## cubic K₂NaZnF₆ (space group Fm3̄m, cubic), (110) facet, thickness t = 5.9 Å
BEEF-vdW results
electron work function: 7.68 eV